Calculated properties

hexagonal BN(0001) grown on ML MoSe2
functional: r2SCAN+rVV10
remark: an idealized interface; this method failed its lab check
relaxed-ion interfacial 1/C: 8.5 m²/F
EOT increase with ions allowed to relax: 2.9 Å

ZnSe/MgSe0.0625S0.9375 heterojunction, pseudomorphic on Hg0.0625Mg0.9375S(110)
functional: HSE06 with spin–orbit coupling
Ec(second layer) - Ec(first layer): 0.577 eV
Ev(first layer) - Ev(second layer): 1.462 eV
calculated Eg(first layer): 2.298 eV
calculated Eg(second layer): 4.337 eV